Computed values

1. monoclinic NH₅GaBP₂O₉ (P2₁/c): r2SCAN shortest H–O distance 0.96 Å, shortest N–H distance 1.02 Å, shortest B–O distance 1.46 Å, shortest P–O distance 1.51 Å, shortest Ga–O distance 1.92 Å
2. orthorhombic PtRhRuMo (Pmmm): r2SCAN shortest Mo–Ru distance 2.69 Å, shortest Rh–Pt distance 2.69 Å
3. Li2BeB2O5 (C2/c): r2SCAN shortest B–O distance 1.35 Å, shortest Be–O distance 1.64 Å, shortest Li–O distance 1.93 Å
4. cubic KAu (potassium auride) (Pm3̄m): r2SCAN shortest K–Au distance 3.40 Å
5. FrAmF6 (R-3): r2SCAN shortest Am–F distance 2.05 Å, shortest Fr–F distance 3.17 Å
6. monoclinic Cu₂Tl₂I₅ (C2/m): r2SCAN+rVV10 shortest Cu–I distance 2.54 Å, shortest Tl–I distance 3.30 Å
7. W3FeB3 (Cmcm): r2SCAN NN B–B separation 1.87 Å, shortest Fe–B distance 2.09 Å, shortest W–B distance 2.31 Å
8. triclinic IrRbH₂Cl₈ (P1̄): r2SCAN+rVV10 shortest H–Cl distance 1.32 Å, shortest Ir–Cl distance 2.26 Å, shortest Rb–Cl distance 3.45 Å
9. trigonal RhAgRb₂Br₆ (P3̄m1): r2SCAN+rVV10 shortest Rh–Br distance 2.52 Å, shortest Ag–Br distance 2.81 Å, shortest Rb–Br distance 3.59 Å
10. orthorhombic ZnCu₃La₂ (Fmmm): r2SCAN NN Cu–Cu separation 2.51 Å, shortest Cu–Zn distance 2.51 Å, shortest La–Cu distance 3.14 Å
11. orthorhombic Rb₂OSeCl₄ (Cmcm): r2SCAN+rVV10 shortest O–Se distance 1.60 Å, shortest Se–Cl distance 2.51 Å, shortest Rb–O distance 3.24 Å, shortest Rb–Cl distance 3.28 Å
12. monoclinic AlSe₂ (C2/m): r2SCAN+rVV10 shortest Al–Se distance 2.42 Å, NN Se–Se separation 2.43 Å